First-principles data

According to r2SCAN+rVV10, BaCuPuSe3 (Cmcm) has a m_e* of 5.70 m_e.